DFT results

harmonic transition-state theory on optB88-vdW//rev-vdW-DF2 gives the surface reaction WOF4_ad → WOF3_ad + F_ad on Si-terminated WSi2(112) (tetragonal phase) in the presence of 12.1 coadsorbed O per nm² (surface cell area 1.24 nm²) (remark: the same calculation in rev-vdW-DF2 missed its lab check on clean surfaces' barriers; the barrier may be too high, as the path starts above the reactants' lowest state; the surface itself rearranges; the layer rearranges into a higher form than its reference, and a lower one may exist; may include a further rebuilding of the surface; DFT didn't follow the whole path; an earlier saddle may be higher) a decadic logarithm of the reactive sticking coefficient at 300 °C in the absence of blocking by the layer of -7.4.

harmonic transition-state theory on optB88-vdW//rev-vdW-DF2 predicts that the IrF dissociation step (IrF(a) → Ir(a) + F(a)) on Ir(111) with an existing nitrogen adlayer of 3.9 atoms/nm² (surface cell area 1.03 nm²) (remark: the same calculation in rev-vdW-DF2 missed its lab check on clean surfaces' barriers) has a 200 °C forward rate constant, log10(k/s⁻¹) of -2.5, a 300 °C forward rate constant, log10(k/s⁻¹) of 0.1, a 400 °C forward rate constant, log10(k/s⁻¹) of 2.0 and a 300 °C reverse rate constant per site at unit coverages, log10(k/s⁻¹) of 9.6.

DFT-HSE06 predicts that a substitutional Cl impurity at the O site in cuprite (copper(I) oxide) (total spin moment of 0 μB in the +1 charge state and 1 μB in the 0 charge state) (remark: it has rearranged away from the named sites; one charge is never the lowest (negative U); one vibration describes it poorly; such barriers missed their lab check, and real ones can be far lower) has a classical h⁺ capture barrier (CCD curve crossing, q_initial = 0) of 0.41 eV.

DFT-PBEsol gives an A-step kink (close-packed edge, square microfacet) on (111) terraces of nickel (space group Fm-3m) (kinked (659) surface without reconstruction, kink separation 8.6 Å, terraces of width 8.1 Å, 8-coordinate nickel atom counting bonds up to 2.94 Å) a z − z_bulk (z along the outward normal of the vicinal surface) of -0.08 Å, an average relative bond-length change Δd/d_bulk of -1.1 %, an ε_d − E_F (occupied states only) of -1.75 eV and a local magnetic moment of 0.71 μ_B.